Simulation summary

hybrid DFT (HSE06) gives CuIn₃P₂Te₂ (P4̄m2) a ΔHf of -0.37 eV atom⁻¹.

DFT (r2SCAN) predicts that a (1 1 0)-oriented surface of YBO₃ (Cmcm) has an IP of 6.37 eV.